DFT results

tetragonal RuPtNiAl3 (P4mm) | r2SCAN meta-GGA | DOS within ~0.4 eV of EF: 0.289 states/eV per atom
tetragonal Fe6CoPt (I4/mmm) | r2SCAN meta-GGA | DOS within ~0.4 eV of EF: 0.429 states/eV per atom | degree of spin polarisation around EF: -40.13 % | maximum spin magnetic moment on a single atom: 2.937 μ_B
hexagonal Ti2VC (P6_3/mmc), neutral C vacancy defect, 32-atom simulation cell | r2SCAN+rVV10 (remark: doubtful: the cells may differ in a second way, such as a distortion that only some of them made, so their differences needn't come from the stated change) | DOS within ~0.4 eV of EF: 0.940 states/eV per atom
orthorhombic Si5C (Cmc2_1) | DFT (PBEsol) | DOS within ~0.4 eV of EF: 0.110 states/eV per atom
triclinic In2Sb2Se3Te3 (P1) | OFR2 | DOS within ~0.4 eV of EF: 0.279 states/eV per atom
monoclinic VW3Cr2B4 (C2) | rev-vdW-DF2 | DOS within ~0.4 eV of EF: 0.553 states/eV per atom
rhombohedral HfTi4Al2C3 (R3m) | r2SCAN+SOC | DOS within ~0.4 eV of EF: 0.320 states/eV per atom
Ga2AlN2P (P3m1) | r2SCAN meta-GGA | DOS within ~0.4 eV of EF: 0.062 states/eV per atom
L1₂-ordered Pt3Ag, Ir incorporated on the Ag sublattice, on 1 of 8 sublattice sites | r2SCAN meta-GGA | DOS within ~0.4 eV of EF: 0.917 states/eV per atom
Sc2VNi9 (P4/mmm), Nb substituting for V, 1 in 4 | DFT-LDA | DOS within ~0.4 eV of EF: 0.713 states/eV per atom
tetragonal La2Au4Ga3Sb (P-4m2), neutral La vacancy defect, 30-atom simulation cell | HSEsol | DOS within ~0.4 eV of EF: 0.419 states/eV per atom
cubic Zr2CuTe4 (Fd-3m) | HSE03 | DOS within ~0.4 eV of EF: 0.418 states/eV per atom
monoclinic HfTaTi2Se8 (Cm) | HSE12s | DOS within ~0.4 eV of EF: 0.278 states/eV per atom
Cr2GaC MAX phase (P63/mmc), Re substituting for Cr, 1 in 16 | HSEsol | DOS within ~0.4 eV of EF: 0.226 states/eV per atom | degree of spin polarisation around EF: 20.82 % | total spin magnetic moment of the cell: 34.7 μ_B | maximum spin magnetic moment on a single atom: 2.530 μ_B
monoclinic Sn3AsTe2 (C2/m) | GAM | DOS within ~0.4 eV of EF: 0.429 states/eV per atom
TaMoNiAl (F-43m), Re substituting for Mo, 25% Re | HISS | DOS within ~0.4 eV of EF: 0.218 states/eV per atom
trigonal YSb4Te7 (P-3m1), neutral H interstitial, 36-atom simulation cell | r2SCAN+D3(BJ) | DOS within ~0.4 eV of EF: 0.334 states/eV per atom
tetragonal Mg2ZrPt3 (P4/mmm), neutral Pt vacancy defect (next to 8 Mg and 4 Pt), 24-atom simulation cell | HISS | DOS within ~0.4 eV of EF: 0.379 states/eV per atom
rhombohedral Mn2Al5 (R-3m), neutral Mn vacancy defect, 28-atom simulation cell | HSE06 hybrid DFT | DOS within ~0.4 eV of EF: 0.242 states/eV per atom
tetragonal Ti2TaFe (P4/mmm), neutral C interstitial, 32-atom simulation cell | HSE06 hybrid DFT | DOS within ~0.4 eV of EF: 0.467 states/eV per atom
monoclinic NbMoAs4 (P2/m) | mBEEF | DOS within ~0.4 eV of EF: 0.344 states/eV per atom
MoVSe4 (Pmma) | rVV10 | DOS within ~0.4 eV of EF: 0.567 states/eV per atom | degree of spin polarisation around EF: -12.38 % | maximum spin magnetic moment on a single atom: 0.511 μ_B
orthorhombic ZrCoGa2 (Cmcm) | r2SCAN+rVV10 | DOS within ~0.4 eV of EF: 0.541 states/eV per atom
trigonal Sc3ZrSn2N2 (P3m1), Mo incorporated on the Zr sublattice, on 1 of 4 sublattice sites | HSE06 hybrid DFT | DOS within ~0.4 eV of EF: 0.310 states/eV per atom
hexagonal Zr3SnTe8 (P6_3mc), neutral interstitial Zr, 24-atom simulation cell | vdW-DF-cx | DOS within ~0.4 eV of EF: 0.412 states/eV per atom
orthorhombic HfCoSi (Pnma), W incorporated on the Hf sublattice, doped with 25% tungsten | DFT (PBEsol) | DOS within ~0.4 eV of EF: 0.608 states/eV per atom
tetragonal ScTiNi4Al2 (P4/mmm), Si incorporated on the Al sublattice (14-fold site), on 1 of 8 sublattice sites | HSE06 hybrid DFT | DOS within ~0.4 eV of EF: 0.434 states/eV per atom
triclinic In5Ga2Te5Se2 (P1), neutral In vacancy defect (site 2 of 5), 42-atom simulation cell | DFT-LDA | DOS within ~0.4 eV of EF: 0.367 states/eV per atom
CaInGe (P63/mmc), neutral Ca-on-In antisite, 36-atom cell | r2SCAN+SOC | DOS within ~0.4 eV of EF: 0.150 states/eV per atom
WMo5N3 (P3m1), neutral W vacancy, 36-atom cell | OFR2 | DOS within ~0.4 eV of EF: 0.583 states/eV per atom
orthorhombic Mg3Pd3Ga2 (Cmcm) | r2SCAN+rVV10 | DOS within ~0.4 eV of EF: 0.329 states/eV per atom
cubic ZrNiCuZn (F-43m), neutral Cu vacancy defect, 32-atom simulation cell | HSE06 hybrid DFT | DOS within ~0.4 eV of EF: 0.583 states/eV per atom